Relaxed structures from a DFT study of interstitial Mo at the perfect screw dislocation in Si (Fd-3m)

They can include metastable forms and reference structures, such as a clean host or a free molecule. Learned potentials proposed many of the starting structures, and made any amorphous part.

The defect in the dipole's cell (MoSi576, charge +1, net moment 3 μB), relaxed in r2SCAN:
577
Lattice="20.3435 -18.8596 1.9249 19.8426 18.8596 -1.9245 0 0 15.3992" pbc="T T T"
Si 28.894 9.813 -0.952
Si 13.286 8.976 -0.696
Si 26.661 9.069 -0.731
Si 13.279 6.618 -0.63
Si 15.508 9.774 -0.55
Si 24.416 13.008 -0.57
Si 17.766 5.877 -0.463
Si 24.441 5.927 -0.536
Si 19.984 6.683 -0.453
Si 19.978 9.039 -0.491
Si 22.199 9.844 -0.534
Si 15.512 12.132 -0.51
Si 22.193 12.202 -0.478
Si 17.73 12.935 -0.435
Si 17.792 3.524 -0.325
Si 17.71 15.289 -0.294
Si 19.919 16.107 -0.278
Si 13.57 -0.451 0.047
Si 15.734 0.366 -0.032
Si 39.053 0.39 0.031
Si 19.85 18.459 -0.026
Si 32.265 0.289 0.086
Si 5.6 0.442 0.087
Si 24.625 -3.5 0.374
Si 13.503 -2.81 0.359
Si 5.49 2.788 0.363
Si 34.514 3.464 0.414
Si 26.84 -2.673 0.505
Si 11.319 -3.701 0.646
Si 32.287 2.642 0.564
Si 7.721 3.513 0.609
Si 11.308 -6.02 0.721
Si 7.714 5.889 0.7
Si 29.131 -6.649 0.814
Si 30.023 6.663 0.852
Si 30.024 9.024 0.924
Si 9.057 -6.687 1.048
Mo 30.29 -1.01 1.046
Si 9.928 6.662 1.042
Si 9.927 9.029 0.958
Si 31.338 -5.845 1.152
Si 27.774 3.635 1.21
Si 27.778 5.969 1.159
Si 12.158 9.788 1.173
Si 25.549 9.847 1.239
Si 31.411 -3.446 1.333
Si 12.205 2.681 1.347
Si 14.411 5.848 1.339
Si 25.547 12.212 1.305
Si 6.766 -2.664 1.383
Si 16.634 6.647 1.436
Si 23.326 6.707 1.401
Si 16.63 9.003 1.39
Si 23.321 9.064 1.373
Si 18.851 9.806 1.434
Si 14.392 12.918 1.403
Si 4.548 -3.488 1.508
Si 25.575 2.792 1.514
Si 14.425 3.49 1.487
Si 21.106 5.905 1.479
Si 18.845 12.161 1.483
Si 21.062 12.968 1.471
Si 33.65 -2.772 1.596
Si 10.286 -0.548 1.605
Si 18.916 2.738 1.633
Si 21.128 3.548 1.607
Si 21.035 15.322 1.617
Si 23.363 -0.38 1.909
Si 33.532 -0.432 1.934
Si 2.199 0.418 1.917
Si 12.405 0.356 1.881
Si 18.986 0.387 1.899
Si 25.542 0.439 1.855
Si 16.78 -0.429 1.951
Si 6.679 -0.339 2.033
Si 35.748 0.379 1.983
Si 19.158 -16.118 2.196
Si 21.371 -15.304 2.211
Si 21.274 -3.539 2.201
Si 16.83 -2.782 2.182
Si 23.484 -2.722 2.244
Si 21.35 -12.948 2.337
Si 19.086 -6.7 2.336
Si 21.304 -5.894 2.343
Si 14.618 -3.588 2.289
Si 35.664 2.72 2.292
Si 4.365 3.577 2.288
Si 16.88 -12.223 2.383
Si 23.57 -12.145 2.408
Si 16.873 -9.863 2.428
Si 23.567 -9.786 2.437
Si 19.096 -9.058 2.382
Si 14.631 -5.943 2.421
Si 14.654 -13.029 2.477
Si 25.787 -6.618 2.5
Si 28.026 -3.469 2.543
Si 10.154 -2.773 2.514
Si 12.415 -9.092 2.627
Si 25.788 -8.975 2.57
Si 12.417 -6.742 2.633
Si 31.148 3.47 2.581
Si 28.026 -5.844 2.681
Si 8.815 2.87 2.655
Si 31.151 5.839 2.708
Si 28.92 0.392 2.885
Si 8.712 0.564 2.934
Si 28.896 9.824 2.902
Si 7.936 -5.868 3.039
Si 28.923 2.743 3.025
Si 11.06 5.855 3.035
Si 32.509 -6.708 3.084
Si 26.671 6.699 3.139
Si 13.279 9.008 3.148
Si 26.669 9.061 3.137
Si 7.947 -3.498 3.16
Si 11.062 3.488 3.178
Si 13.283 6.643 3.218
Si 30.2 -2.657 3.258
Si 24.444 5.928 3.32
Si 15.508 9.781 3.299
Si 22.195 9.838 3.314
Si 15.507 12.136 3.339
Si 24.411 12.998 3.269
Si 24.461 3.574 3.44
Si 17.758 5.871 3.385
Si 19.978 6.678 3.393
Si 19.973 9.034 3.357
Si 22.189 12.195 3.37
Si 17.726 12.94 3.417
Si 34.76 -3.591 3.497
Si 3.4 -2.718 3.49
Si 15.564 2.702 3.469
Si 17.78 3.515 3.52
Si 36.961 -2.778 3.584
Si 22.249 2.767 3.55
Si 17.717 15.294 3.568
Si 19.922 16.11 3.582
Si 26.811 -0.371 3.727
Si 3.245 -0.378 3.831
Si 20.104 -0.402 3.847
Si 36.909 -0.427 3.844
Si 15.604 0.359 3.825
Si 22.297 0.417 3.815
Si 13.379 -0.457 3.929
Si 5.409 0.437 3.904
Si 39.107 0.392 3.867
Si 19.853 18.459 3.857
Si 32.515 0.363 3.968
Si 22.498 -16.091 4.109
Si 17.948 -3.569 4.121
Si 20.159 -2.753 4.096
Si 18.039 -15.336 4.155
Si 24.63 -3.498 4.226
Si 13.489 -2.802 4.207
Si 5.475 2.796 4.213
Si 18.013 -12.982 4.286
Si 24.691 -12.928 4.335
Si 20.232 -12.177 4.272
Si 20.222 -9.821 4.309
Si 22.444 -9.018 4.347
Si 15.753 -6.728 4.333
Si 22.434 -6.661 4.292
Si 17.971 -5.924 4.255
Si 34.528 3.495 4.277
Si 13.537 -12.247 4.447
Si 15.756 -9.085 4.368
Si 24.656 -5.856 4.384
Si 26.852 -2.684 4.354
Si 30.4 -0.502 4.401
Si 32.305 2.694 4.422
Si 26.914 -12.144 4.502
Si 13.538 -9.892 4.507
Si 26.914 -9.788 4.511
Si 11.258 -3.526 4.46
Si 7.66 3.687 4.494
Si 11.266 -5.901 4.557
Si 7.672 6.007 4.565
Si 29.148 -6.668 4.673
Si 30.021 6.645 4.693
Si 29.142 -9.031 4.752
Si 9.93 9.031 4.809
Si 30.021 9.01 4.768
Si 9.052 -6.671 4.905
Si 9.923 6.672 4.887
Si 31.397 -5.986 4.99
Si 27.812 5.852 5.007
Si 12.16 9.779 5.047
Si 31.447 -3.658 5.088
Si 27.823 3.466 5.07
Si 25.536 9.865 5.081
Si 6.772 -2.696 5.205
Si 12.213 2.652 5.223
Si 14.407 5.84 5.185
Si 23.319 6.707 5.249
Si 16.628 9.002 5.24
Si 23.316 9.064 5.222
Si 25.534 12.221 5.155
Si 4.552 -3.504 5.347
Si 14.431 3.475 5.339
Si 21.099 5.907 5.326
Si 16.631 6.643 5.286
Si 18.851 9.806 5.283
Si 18.845 12.163 5.333
Si 14.39 12.914 5.259
Si 21.065 12.972 5.321
Si 33.63 -2.788 5.409
Si 25.586 2.774 5.362
Si 8.688 0.533 5.456
Si 18.908 2.739 5.477
Si 21.12 3.552 5.451
Si 21.043 15.328 5.471
Si 25.687 0.429 5.644
Si 6.569 -0.372 5.74
Si 23.46 -0.377 5.744
Si 18.97 0.387 5.72
Si 16.779 -0.432 5.751
Si 33.696 -0.439 5.782
Si 2.211 0.417 5.821
Si 35.857 0.373 5.821
Si 12.299 0.326 5.874
Si 19.173 -16.118 6.042
Si 16.821 -2.783 6.021
Si 21.384 -15.31 6.057
Si 14.612 -3.594 6.133
Si 21.285 -3.532 6.052
Si 23.501 -2.718 6.097
Si 35.687 2.712 6.132
Si 4.363 3.574 6.145
Si 21.358 -12.955 6.185
Si 16.888 -12.208 6.235
Si 19.1 -9.049 6.234
Si 19.091 -6.694 6.189
Si 21.31 -5.887 6.194
Si 14.667 -13.009 6.338
Si 23.577 -12.154 6.258
Si 16.879 -9.852 6.28
Si 23.566 -9.798 6.286
Si 25.784 -6.656 6.346
Si 14.63 -5.949 6.261
Si 12.407 -9.092 6.449
Si 25.793 -9.017 6.415
Si 12.408 -6.734 6.434
Si 28.012 -3.514 6.392
Si 8.821 2.757 6.362
Si 28.011 -5.876 6.534
Si 10.163 -2.882 6.506
Si 31.129 3.48 6.454
Si 31.14 5.85 6.563
Si 28.893 9.813 6.744
Si 10.266 -0.576 6.782
Si 30.421 -0.602 6.846
Si 7.92 -5.863 6.896
Si 30.259 -2.911 6.943
Si 11.042 5.849 6.879
Si 26.66 6.709 6.935
Si 32.514 -6.726 6.975
Si 7.917 -3.498 7.038
Si 28.911 2.754 7.041
Si 11.03 3.481 7.001
Si 13.284 8.973 7
Si 26.661 9.062 6.955
Si 13.278 6.616 7.066
Si 24.414 13.008 7.126
Si 17.763 5.879 7.235
Si 24.443 5.921 7.159
Si 19.982 6.684 7.244
Si 19.975 9.04 7.208
Si 15.504 9.774 7.151
Si 22.197 9.844 7.164
Si 15.504 12.132 7.192
Si 22.191 12.202 7.222
Si 34.728 -3.595 7.332
Si 3.416 -2.719 7.338
Si 15.578 2.712 7.327
Si 24.454 3.566 7.281
Si 17.722 12.935 7.269
Si 36.935 -2.781 7.434
Si 22.24 2.766 7.39
Si 17.79 3.525 7.372
Si 17.697 15.289 7.416
Si 19.909 16.106 7.431
Si 22.285 0.414 7.619
Si 13.569 -0.45 7.744
Si 3.37 -0.377 7.7
Si 20.078 -0.402 7.674
Si 26.651 -0.382 7.686
Si 36.904 -0.434 7.723
Si 32.444 0.324 7.673
Si 15.732 0.369 7.664
Si 39.085 0.39 7.735
Si 19.839 18.455 7.696
Si 5.596 0.44 7.791
Si 20.148 -2.752 7.937
Si 22.495 -16.09 7.971
Si 18.053 -15.332 8.001
Si 17.937 -3.563 7.966
Si 28.754 0.547 7.977
Si 18.02 -12.979 8.133
Si 20.237 -12.177 8.118
Si 22.433 -6.665 8.141
Si 17.963 -5.92 8.102
Si 24.634 -3.511 8.077
Si 13.502 -2.81 8.057
Si 5.486 2.785 8.064
Si 34.535 3.478 8.111
Si 24.692 -12.931 8.196
Si 20.224 -9.822 8.156
Si 15.753 -9.08 8.219
Si 22.444 -9.021 8.195
Si 15.744 -6.723 8.184
Si 24.655 -5.867 8.228
Si 26.854 -2.702 8.211
Si 32.316 2.658 8.237
Si 13.529 -12.228 8.299
Si 11.319 -3.701 8.344
Si 7.718 3.507 8.31
Si 26.907 -12.132 8.402
Si 13.525 -9.864 8.354
Si 26.907 -9.783 8.39
Si 11.307 -6.021 8.42
Si 7.71 5.881 8.401
Si 29.145 -6.683 8.525
Si 30.017 6.674 8.548
Si 29.143 -9.044 8.609
Si 30.024 9.032 8.622
Si 9.056 -6.687 8.745
Si 9.925 6.648 8.745
Si 9.925 9.01 8.663
Si 31.375 -5.954 8.866
Si 31.389 -3.603 8.939
Si 27.75 3.688 8.91
Si 27.764 6.007 8.855
Si 12.162 9.748 8.89
Si 25.548 9.849 8.927
Si 12.204 2.682 9.046
Si 14.408 5.853 9.041
Si 25.548 12.213 8.998
Si 6.765 -2.665 9.084
Si 16.633 6.647 9.137
Si 23.325 6.707 9.094
Si 16.627 9.004 9.092
Si 23.321 9.064 9.069
Si 18.849 9.806 9.134
Si 14.378 12.908 9.11
Si 4.548 -3.488 9.209
Si 25.567 2.793 9.214
Si 14.424 3.493 9.188
Si 21.105 5.905 9.175
Si 18.841 12.162 9.185
Si 21.059 12.967 9.172
Si 33.594 -2.81 9.254
Si 10.286 -0.548 9.304
Si 18.913 2.738 9.329
Si 21.125 3.549 9.302
Si 21.029 15.321 9.321
Si 25.493 0.433 9.523
Si 33.543 -0.465 9.58
Si 16.776 -0.428 9.647
Si 23.327 -0.381 9.603
Si 2.19 0.414 9.631
Si 12.406 0.357 9.58
Si 18.981 0.388 9.592
Si 6.678 -0.34 9.736
Si 35.745 0.36 9.654
Si 19.167 -16.119 9.896
Si 21.377 -15.304 9.912
Si 21.265 -3.541 9.894
Si 16.828 -2.781 9.88
Si 23.472 -2.724 9.93
Si 21.351 -12.95 10.038
Si 19.084 -6.7 10.034
Si 21.3 -5.895 10.039
Si 14.618 -3.587 9.988
Si 35.668 2.707 9.983
Si 4.361 3.572 9.991
Si 16.887 -12.216 10.081
Si 23.569 -12.15 10.109
Si 16.876 -9.859 10.127
Si 23.563 -9.793 10.136
Si 19.097 -9.056 10.081
Si 14.632 -5.942 10.12
Si 14.665 -13.019 10.175
Si 25.781 -6.637 10.199
Si 28.021 -3.512 10.248
Si 10.156 -2.772 10.213
Si 12.416 -9.088 10.326
Si 25.782 -8.99 10.27
Si 12.417 -6.739 10.332
Si 31.161 3.494 10.263
Si 28.017 -5.877 10.382
Si 28.758 0.585 10.437
Si 8.814 2.868 10.356
Si 31.156 5.858 10.4
Si 8.713 0.562 10.635
Si 28.896 9.83 10.602
Si 7.937 -5.868 10.737
Si 11.06 5.851 10.74
Si 32.514 -6.766 10.804
Si 30.255 -2.854 10.837
Si 28.91 2.883 10.75
Si 26.656 6.734 10.832
Si 26.662 9.085 10.834
Si 7.949 -3.499 10.859
Si 11.062 3.484 10.881
Si 13.284 6.638 10.931
Si 13.279 9.001 10.868
Si 24.439 5.936 11.017
Si 15.507 9.78 11.003
Si 22.196 9.836 11.012
Si 15.502 12.136 11.042
Si 24.414 12.994 10.967
Si 24.449 3.582 11.133
Si 17.759 5.871 11.084
Si 19.979 6.676 11.092
Si 19.974 9.033 11.055
Si 22.191 12.193 11.068
Si 17.72 12.941 11.12
Si 34.698 -3.597 11.185
Si 3.397 -2.72 11.193
Si 15.564 2.703 11.169
Si 22.239 2.772 11.248
Si 17.781 3.514 11.219
Si 36.911 -2.785 11.285
Si 17.692 15.297 11.264
Si 19.905 16.109 11.281
Si 26.756 -0.337 11.403
Si 30.425 -0.597 11.53
Si 3.244 -0.38 11.538
Si 20.09 -0.401 11.546
Si 15.607 0.36 11.525
Si 22.274 0.422 11.51
Si 13.381 -0.456 11.629
Si 36.839 -0.436 11.563
Si 5.409 0.437 11.608
Si 32.529 0.368 11.596
Si 39.057 0.38 11.583
Si 19.834 18.458 11.559
Si 22.493 -16.095 11.814
Si 17.946 -3.568 11.82
Si 20.155 -2.752 11.792
Si 18.04 -15.342 11.854
Si 24.608 -3.494 11.911
Si 13.491 -2.801 11.907
Si 5.475 2.796 11.916
Si 18.012 -12.986 11.985
Si 24.686 -12.934 12.037
Si 20.231 -12.18 11.972
Si 20.219 -9.823 12.008
Si 22.44 -9.02 12.046
Si 15.755 -6.724 12.033
Si 22.427 -6.662 11.988
Si 17.972 -5.922 11.954
Si 26.821 -2.67 12.011
Si 34.53 3.491 11.965
Si 13.544 -12.236 12.143
Si 15.759 -9.081 12.068
Si 24.647 -5.855 12.075
Si 32.307 2.694 12.094
Si 26.91 -12.154 12.204
Si 13.541 -9.884 12.205
Si 26.906 -9.801 12.212
Si 11.26 -3.524 12.16
Si 7.66 3.687 12.196
Si 11.268 -5.898 12.257
Si 7.671 6.006 12.267
Si 29.135 -6.695 12.374
Si 30.025 6.655 12.392
Si 29.135 -9.051 12.455
Si 9.929 9.03 12.513
Si 30.024 9.019 12.468
Si 9.053 -6.667 12.605
Si 9.924 6.671 12.591
Si 31.387 -6.031 12.703
Si 27.796 5.92 12.707
Si 31.398 -3.713 12.77
Si 27.79 3.561 12.757
Si 12.154 9.79 12.767
Si 25.535 9.868 12.788
Si 6.775 -2.697 12.903
Si 12.215 2.651 12.925
Si 14.411 5.835 12.891
Si 16.631 9 12.94
Si 23.316 9.065 12.923
Si 25.535 12.223 12.858
Si 4.555 -3.507 13.045
Si 14.434 3.472 13.043
Si 21.099 5.907 13.027
Si 16.634 6.641 12.988
Si 23.318 6.709 12.95
Si 18.854 9.805 12.982
Si 18.849 12.162 13.03
Si 14.386 12.917 12.966
Si 21.069 12.971 13.018
Si 33.566 -2.813 13.121
Si 25.573 2.798 13.058
Si 8.692 0.533 13.156
Si 18.907 2.738 13.178
Si 21.118 3.553 13.154
Si 21.044 15.327 13.162
Si 25.649 0.454 13.328
Si 6.575 -0.373 13.439
Si 23.435 -0.368 13.437
Si 18.971 0.387 13.426
Si 33.519 -0.471 13.52
Si 16.78 -0.432 13.454
Si 35.727 0.346 13.547
Si 2.199 0.416 13.522
Si 12.301 0.325 13.576
Si 19.159 -16.128 13.746
Si 16.824 -2.782 13.722
Si 21.373 -15.319 13.761
Si 14.614 -3.592 13.834
Si 21.28 -3.529 13.75
Si 23.492 -2.71 13.789
Si 35.656 2.696 13.836
Si 4.361 3.576 13.846
Si 21.35 -12.963 13.887
Si 16.887 -12.21 13.933
Si 19.1 -9.05 13.934
Si 19.09 -6.693 13.889
Si 21.309 -5.885 13.893
Si 29.943 -0.719 13.851
Si 14.666 -13.011 14.032
Si 23.57 -12.16 13.959
Si 16.879 -9.853 13.979
Si 23.557 -9.806 13.986
Si 25.758 -6.668 14.038
Si 14.632 -5.946 13.961
Si 12.411 -9.086 14.149
Si 25.783 -9.026 14.113
Si 12.41 -6.729 14.134
Si 27.909 -3.53 14.052
Si 8.824 2.757 14.062
Si 31.164 3.489 14.139
Si 27.978 -5.888 14.216
Si 10.165 -2.882 14.206
Si 31.151 5.859 14.259
Si 10.268 -0.576 14.483
Si 7.92 -5.863 14.597
Si 30.139 -2.916 14.557
Si 11.044 5.85 14.58
Si 32.502 -6.707 14.694
Si 7.918 -3.498 14.738
Si 28.928 2.837 14.66
Si 11.032 3.481 14.702
Si 26.659 6.718 14.656
Si 34.708 -3.591 15.033
Si 3.419 -2.721 15.032
Si 15.582 2.707 15.029
Si 24.452 3.572 14.987
Si 36.919 -2.778 15.138
Si 22.24 2.768 15.093
Si 22.293 0.416 15.331
Si 28.755 0.59 15.296
Si 3.376 -0.377 15.392
Si 20.084 -0.401 15.382
Si 26.637 -0.351 15.367
Si 36.858 -0.429 15.423
Si 20.153 -2.751 15.642
Si 22.492 -16.09 15.672
Si 18.03 -15.347 15.702
Si 17.941 -3.562 15.668
Si 18.008 -12.99 15.834
Si 20.228 -12.183 15.818
Si 22.432 -6.663 15.841
Si 17.965 -5.918 15.803
Si 24.693 -12.927 15.896
Si 20.22 -9.826 15.857
Si 15.755 -9.078 15.919
Si 22.441 -9.021 15.895
Si 15.747 -6.721 15.884
Si 24.654 -5.859 15.927
Si 13.536 -12.223 15.996
Si 26.909 -12.123 16.102
Si 13.528 -9.859 16.054
Si 26.91 -9.77 16.089
Si 29.147 -9.02 16.305
